Crystal, Symmetry, Case, lab value, Method, Remark, Result
Si0.5Ge0.5(100)-2×1 with one H saturating the dangling bond of each dimer atom, -, "etch step (*Si)Si(OH)3 + H2O(g) + H2O(g) → *SiH + H2O(g) + Si(OH)4(g) (H2O breaking the last Si-Si back bond, with a second H2O as the proton's relay; once the site has reacted with 2 H2O), at the Si initially coordinated to three O (1.63, 1.64, 1.65 Å) and one Si (2.36 Å), cleavage of its 2.36 Å bond, 1.22 nm² surface cell", -, r2SCAN+rVV10, this method missed its lab check on barriers; one random arrangement of the alloy, Ea (from the adsorbed state) 1.02 eV; TS energy relative to isolated reactants -0.02 eV
dissociation of TiClBr2 into TiClBr and Br in the gas phase, -, -, -, B2GP-PLYP-D3(BJ)//ωB97X-D3(BJ), not checked against measurements, bond dissociation energy (BDE) at 0 K 3.82 eV
TiSi2, Fddd, "freestanding 0.44-nm-diameter nanowire oriented along the [010] direction, a < b < c setting, 9 atoms per wire unit cell, composition Ti3Si6", "undoped TiSi2 (face-centred orthorhombic, Fddd): band gap 0 eV (a metal, no gap)", RPBE on rescaled r2SCAN geometries, partly reconstructed from the ideal cut, calculated band gap 0.44 eV
gas-phase reaction Co(iPr-fmd)3 → Co(iPr-fmd)2 + iPr-fmd, -, "iPr-fmd: N,N'-diisopropylformamidinato", -, a collision-limit estimate on PBE0-D3(BJ), not checked against measurements; the functionals disagree widely, upper-limit estimate of log10(k∞ / s⁻¹) at T = 200 °C 9.3; upper-limit estimate of log10(k∞ / s⁻¹) at T = 300 °C 11.8
amorphous InGaZnO4 with a low mass density of 5.24 g cm⁻³, -, "In atom (bonded to 4 O; to 5 O without the defect; 2.44 Å from the defect) at an O vacancy holding one H (charge +1; as H on metal; the missing O was bonded to 1 In, 2 Ga and 1 Zn; nearest metals Ga at 2.0 Å, Ga at 2.0 Å, Zn at 2.1 Å, In at 2.4 Å and Zn at 3.7 Å)", -, LAK on r2SCAN geometries, "such values missed their lab check, which had only other elements; a learned potential made the glass; the structure isn't a minimum in HSE06", nuclear quadrupole interaction constant C_Q(¹¹⁵In) -262 MHz
m-ZrO2, -, "vacancy-assisted diffusion of substitutional Cl on O sites, path: the lowest for long-range travel within one plane, charge +3", -, DFT (r2SCAN), not checked against measurements, activation energy for migration 1.83 eV
the gas-phase dissociative ionization e⁻ + HN3 → N2H⁺ + N + 2 e⁻, -, parent molecule: hydrazoic acid, -, ωB97M-V//ωB97X-D3(BJ), -, thermodynamic energy threshold E_thr at 0 K 12.64 eV
gas-phase dissociation GaMe2(NH3)⁻ (in loosely held pieces) → GaMe(NH3) + CH3⁻, -, -, -, ωB97M-V//ωB97X-D3(BJ), not checked against measurements, E_diss at 0 K 2.22 eV
aqueous [WO2(C2O4)(OH)(H2O)]⁻, -, "distorted octahedral, singlet, ligand bound by 2 carboxyl O; ligand, in any protonation state: oxalate", -, ωB97M-V/SMD//B3LYP-D4 with no outer waters, -, highest occupied MO energy -10.211 eV; orbital energy of the possibly diffuse LUMO 0.418 eV; solvation energy ΔE_solv in implicit solvent -290.1 kJ/mol; total dipole moment (COM origin) 10.99 D
non-crystalline HfO2 on top of a single MoS2 monolayer, -, O atom (bonded to 3 Hf at 1.96 to 2.19 Å; 2.3 Å from the defect's centre; 1.7 Å into the amorphous HfO2 from the interface) at an O vacancy (charge +2; 2.1 Å into the amorphous HfO2 from the interface) in a stack, -, r2SCAN ΔSCF on HSE06+D3(BJ) geometries, atoms' shifts narrowly missed their lab check; one small model of the interface, "ΔBE (O 1s, same atom, with defect minus without) 1.07 eV"
"bare silicon (001) wafer surface, 2×1 reconstructed", -, "reaction SiH3CH3(g) → SiH2CH3* + H* (dissociative adsorption) at the two atoms of one dimer (bare Si and bare Si), A = 2.36 nm² per surface cell", -, rev-vdW-DF2//r2SCAN+rVV10, r2SCAN+rVV10 missed its lab check on barriers, Ea from the adsorbed state 0.39 eV; ETS relative to separated reactants -0.16 eV; reverse barrier 1.95 eV; max(Ej − Ei) over all states i and later states j of the reaction path 0.39 eV
reactant complex of the gas-phase ligand exchange Co(acac)2 + BH3 → CoH(acac) + BH2OC(CH3)(CHC(CH3)(O)), -, quartet; acac: acetylacetonate, -, r2SCAN-D4//ωB97X-D3(BJ), not checked against measurements, "H_rel (298 K, separated reactants as zero) -93.7 kJ/mol"
"Si(SiH3)2(OH)-SiH3 + HO2⁻ reaction in water (Si–Si bond oxidation, silicon cluster model)", -, "4 additional explicit water molecules, 1 M etchant, stepwise oxidation", -, LC-ωPBE-D3(BJ)/SMD//B3LYP-D4, this method missed its lab check; the change with temperature is unreliable, per-bond log10 TST rate (rate in s⁻¹) for 1 M etchant at T = 80 °C 3.8
a-Ga2O3, -, O atom (of those within 4 Å) whose 1s level changes most at an O vacancy (charge +2), -, LAK ΔSCF on r2SCAN geometries, "not checked against measurements; a learned potential made the glass; without the cell's charged background, about 0.2 eV higher per unit of positive charge; some sites aren't minima in HSE06; some sites include a lasting rearrangement of the glass", "average O 1s binding energy shift of 16 sites with respect to the O average in the defect-free film 0.43 eV; ΔBE(O 1s) relative to the O mean in the defect-free film (min of 16 sites) -0.02 eV; shift in O 1s core-electron binding energy (ΔCEBE) from the O average of the film without defects, maximum of 16 sites 0.85 eV"
C-type Y2O3, -, "C interstitial migration, path: the lowest for long-range travel, charge +4", -, DFT (PBEsol), not checked against measurements, activation energy for migration 1.83 eV
gas-phase ion-pair formation e⁻ + Ga(EtCp) → Ga⁺ + EtCp⁻ + e⁻, -, -, -, CCSD(T)//ωB97X-D3(BJ), not checked against measurements, thermodynamic energy threshold E_thr at 0 K 7.85 eV
4H-SiC, P63mc, "defect pair of the N interstitial and the N interstitial, 4H polytype, charge -2, Cs symmetry, local vibrational mode: the highest of 6 found about its light atoms", -, DFT (r2SCAN), further local modes may be missing, harmonic isotopic shift on replacing both ¹⁴N atoms of the defect with ¹⁵N -27.6 1/cm; ¹²C→¹³C isotope shift of the harmonic frequency for one C atom 1.44 Å from the defect's N -12.0 1/cm
Rh, Fm-3m, "aluminum atoms randomly occupying rhodium lattice sites, N_defects/N_sites = 12.0/100, static ions, directional average", -, r2SCAN + Kubo-Greenwood on PBEsol geometries, not checked against measurements, residual (zero-temperature) resistivity 42.4 micro-ohm cm; residual resistivity per unit defect concentration 3.5 μΩ cm per % of sites
P2 adsorbed at the (011) face of IrSi with Si termination (axis convention b < a < c), -, -, -, r2SCAN+rVV10//rev-vdW-DF2, the same calculation in rev-vdW-DF2 missed its lab check, formation energy with PH3(g) and H2(g) as reference states -2.15 eV
"second transition state in the aqueous cleavage of the Sn-O bond of Sn(OH)3-OGa(OH)2(H2O) (a cluster model of an oxide of In, Ga, Zn or Sn, such as IGZO or ITO) by HF", -, "3 further explicit waters, etchant at 1 mol/L, a path on which the metal first binds the new group; at this point: Sn-O breaks", -, ωB97M-V/SMD//B3LYP-D4, -, Sn-O WBO (bond to leaving group) 0.06; IAO net charge q(Sn) of the central atom 2.01 e; net atomic charge of the leaving O from IAO population analysis -0.89 e
amorphous SiO2 with 4.1 OH per nm², -, "reaction O-H* + SiMe3Cl → O-SiMe3* + HCl (SiMe3Cl = chlorotrimethylsilane), 1.45 nm² cell", -, r2SCAN+rVV10, not checked against measurements; one patch of a glass that a learned potential made; the slab has a lower form, adsorbed-product state energy with respect to the isolated reactants -0.65 eV; reaction energy from the separated reactants to the separated products -0.28 eV; by-product desorption energy 0.37 eV
C at an interstitial site near the interface between (11-20)-oriented 4H-SiC and its SiO2 overlayer, -, "0.9 Å into the 4H-SiC from interface 1, bonded to 1 C + 2 Si at charge +2, bonded to 1 C + 3 Si at charge -2", -, hybrid DFT (HSE06), one site in one model, "net spin magnetic moment in charge state -1 1 Bohr magnetons; nearest-neighbour distance of the C atom (C–C), q = -1 1.43 Å; intrinsic atomic orbital charge, C atom, q = -1 -0.86 e; largest local magnetic moment by Hirshfeld analysis, on C, charge state -1 0.46 Bohr magnetons"
H_i in a-In-Ga-Zn-O (In:Ga:Zn = 3:1:1), -, -, -, HISS, a learned potential made the glass; not checked against measurements; in r2SCAN it would probably ionise first at some sites, "standard deviation of the minimum single-jump activation energy across sites (H hopping among metals, charge -1) 0.35 eV"
"amorphous multicomponent oxide with In, Ga and Zn cations in a mole ratio of 1:1:4", -, O atom (of those within 4 Å) whose 1s level changes most at an O vacancy (charge 0), -, LAK ΔSCF on r2SCAN geometries, not checked against measurements; a learned potential made the glass; some sites may ionize in a larger cell; some sites include a lasting rearrangement of the glass, "average O 1s binding energy shift of 16 sites with respect to the O average in the defect-free film -0.07 eV; ΔBE(O 1s) relative to the O mean in the defect-free film (min of 16 sites) -0.62 eV; shift in O 1s core-electron binding energy (ΔCEBE) from the O average of the film without defects, maximum of 16 sites 0.43 eV; intersite spread in the chemical shift of the O 1s photoelectron binding energy (1σ, 16 sites) 0.33 eV; mean O 1s binding-energy shift of the 4 sites coordinated by 1 Ga and 3 Zn, referenced to the mean for O in the defect-free film 0.11 eV; O 1s XPS binding-energy shift from the element's average in the defect-free film (mean over the 4 sites 4-fold coordinated by Zn) -0.10 eV"
OH-terminated amorphous Al2O3 (7.2 OH nm⁻²), -, "O atom (bonded to C, and to Al of the surface) of intact adsorbed butanal, surface concentration Γ = 0.90 nm⁻²", -, r2SCAN ΔSCF on r2SCAN+rVV10 geometries, "not checked against measurements; one small patch, and a learned potential made the glass; the surface is metastable, as it has a lower form; less sure, as electrons probably drifted into a level that the hole pulls down", core-level O 1s binding-energy shift (relative to O bonded to C in gaseous butanal) 0.55 eV; final-state (screening) part of the O 1s shift (relative to O bonded to C in gaseous butanal) -1.33 eV
"Ru(0001), with a quarter layer of O in hcp hollows (2×2)", -, "surface Ru atom (bonded to O and 9 Ru, and to Cl of the adsorbate; 1.1 Å below the adsorbate-free surface's top heavy atom) beside reacted SiMe2Cl2 (split into C2H6ClSi (on O and Ru) and Cl (on Ru)), coverage 0.99 per nm²", -, r2SCAN+rVV10, other products may be lower, Ru-O bond distance 2.01 Å; shortest Ru–Ru bond 2.58 Å; maximum bond distance r_max(Ru–Ru) 2.87 Å; bond length between surface Ru and adsorbate Cl 2.56 Å
defect complex of an oxygen vacancy and an added hydrogen atom near the a-SiO2/a-InGaZnO4 heterointerface (model 2), -, "depth in a-SiO2 = 0.4 Å, relative to interface 1", -, HISS, one site in one model; shallow levels aren't counted; the passivant doesn't stay bonded at the defect; includes a wider rearrangement of the stack; its depth differs with its charge, stable charge state at the VBM of amorphous InGaZnO4 3 e; thermodynamically stable charge state for EF at the a-InGaZnO4 CBM 1 e
3L MoS2 (AbA CaC AbA), -, "site order: bottom to top, uppercase = anion", -, HSE06 on r2SCAN+rVV10 geometries, not checked against measurements, mean on-site electrostatic potential of layer 2 with respect to that of layer 1 (layers labeled from the bottom) 55.6 mV; mean on-site electrostatic potential of layer 3 with respect to that of layer 2 (layers labeled from the bottom) -55.6 mV
Nb2OsB2, P4/mnc, r²SCAN geometry, -, LAK, -, ⟨vF⟩ 3.32 ×10⁵ m/s
a-GaZnO (Ga:Zn = 1:1), -, "Ga atom (neighbours O at 1.84, 1.85, 1.89 and 1.92 Å; nearest metal Ga at 3.14 Å; 4.67 Å from the defect) at an O vacancy (charge +1; the missing O was bonded to 2 Ga and 1 Zn; nearest metals Ga at 1.9 Å, Zn at 1.9 Å, Ga at 2.5 Å, Zn at 3.0 Å and Ga at 3.4 Å)", -, LAK on r2SCAN geometries, not checked against measurements; a learned potential made the glass; the isotropic part lacks core polarization; this form is never the stable one in HSE06, Fermi contact term of the ⁶⁹Ga nucleus 20.2 MHz; ⁶⁹Ga principal HFCC (smallest in magnitude) 18.2 MHz; ⁶⁹Ga hyperfine principal value (intermediate in magnitude) 18.2 MHz; largest-magnitude principal value of the ⁶⁹Ga hyperfine tensor 24.2 MHz
Ti5Si3, P63/mcm, "Al on Ti's site, the lowest of the inequivalent sites", -, optB86b-vdW on r2SCAN geometries, not checked against measurements, "defect formation energy of dissolved Al, chemical potentials fixed by bulk Al and bulk Ti 1.20 eV"
La(Hf) substitutional point defect at the 180° domain wall with (100) wall plane in FE orthorhombic Pca2_1 Hf0.5Zr0.5O2, -, "tetragonal distortion pattern retained, polar layers in registry, cations ordered in alternating (001) planes, q = -1, defect at fractional coordinates (0, 0, 0) of the nonpolar parent, 51 Å² of wall per defect, wall migration without O atoms leaving their cation tetrahedra", -, PBEsol on r2SCAN+rVV10 geometries, not checked against measurements; depends on the cell's width, "barrier to domain-wall motion in the defect-free reference, same wall area 0.294 eV"